1. orthorhombic TlNa4Cl5 in No. 71: DFT-PBEsol total (electronic + ionic) dielectric constant 10.2
2. rutile HfO2 in P42/mnm: DFT-PBEsol (remark: doubtful) total (electronic + ionic) dielectric constant 26.1; vs expt.: HfO2 (phase not stated): static permittivity 21 (approximate value)